We ran r2SCAN+rVV10 on ThTe₂I₂ (C2/m) and found that its hole effective mass in the heaviest direction is 40.04 mₑ, its splitting between the top two valence bands at the VBM is 0.42 eV, its closest approach in energy of the next band to the lowest conduction band in the vicinity of the CBM is 0.66 eV, its smallest separation ΔE_min to the next band for near-edge hole states is 0.25 eV and its larger of the average electron and hole effective masses is 1.43 mₑ.